Computed values

* AsPO4 (No. 63): GGA-PBEsol (remark: without LO-TO splitting) highest-frequency Γ mode without LO–TO splitting 1051 1/cm
* Ag2CaPbBr6 (No. 146): GGA-PBEsol average volume per atom 29.5 Å3/atom